Simulation summary

r2SCAN predicts that a Zn atom (with a share of the trapped electrons; neighbours O at 1.90, 1.93, 1.97 and 2.24 Å; nearest metal Ga at 3.19 Å; 2.46 Å from the defect) at an O vacancy (charge 0; the missing O was bonded to 2 In and 2 Zn; nearest metals In at 1.8 Å, In at 2.2 Å, Zn at 2.5 Å and Zn at 2.6 Å) in reduced-density amorphous InGaZnO$_4$ (ρ = 5.24 g cm⁻³) (remark: not checked against measurements; a learned potential made the glass; with the core hole its sign may differ) has an initial-state Zn 1s core-level binding energy shift relative to the Zn average in the defect-free film of 0.40 eV and an initial-state zinc 1s core-electron binding energy minus that of the same atom without the defect of -0.02 eV.